First-principles data

With r²SCAN, we obtain for Ag11 Cr1 F72 V12 [C2/m] (remark: the magnetic order is undecided) a magnetic moment per atom of 0.05 Bohr magnetons per atom.
Calculations on Cu1 K2 Nb1 Se4 [Fddd] with r²SCAN yield a magnetic moment per atom of 0.00 Bohr magnetons per atom.
With r²SCAN, we obtain for Ga7 Pd12 Sr2 [P-6] a magnetic moment per atom of 0.00 Bohr magnetons per atom.
Calculations on tungstic oxide [R3c] with r2SCAN+rVV10 yield a magnetic moment per atom of 0.00 Bohr magnetons per atom.